Simulation summary

* beta-Ga2O3 (space group C2/m), Mg on Ga's site next to N on O's site, charge +3, spin 1/2, on the O site with 3 Ga at a mean 1.91 Å and the Ga site with 6 O at a mean 2.00 Å, about C1 symmetry: DD-PBE0 on HSE06 geometries integrated spin density summed over all Ga sites 0.03 electrons, integrated spin density summed over all Mg sites 0.01 electrons, integrated spin density summed over all N sites 0.64 electrons, integrated spin density summed over all O sites 0.33 electrons